* rutile tin(IV) oxide in P42/mnm, Cu_Sn, charge 0, spin 3/2, about C2v symmetry, nucleus: Cu with 6 O at 1.92 to 2.08 Å, part of the defect and with the most spin: r²SCAN on HSE06 geometries (remark: transition-metal guests' couplings missed their lab check; the ground state is unsure; the orbital term is left out, and may be large) ⁶³Cu anisotropic hyperfine constant b (A∥ = a + 2b) -8.86 MHz
* m-hafnium(IV) oxide, S_O–Cu_i complex, charge +2, spin 1/2, on the O site with 3 Hf at a mean 2.08 Å, about C1 symmetry, nucleus: Cu with 3 O at 1.91 to 1.95 Å, 1 S at 2.25 Å and 2 Hf at 2.60 to 2.61 Å, part of the defect and with the most spin: PBEsol on HSE06 geometries (remark: transition-metal guests' couplings missed their lab check; the orbital term is left out, and may be large) ⁶³Cu anisotropic hyperfine constant b (A∥ = a + 2b) -174 MHz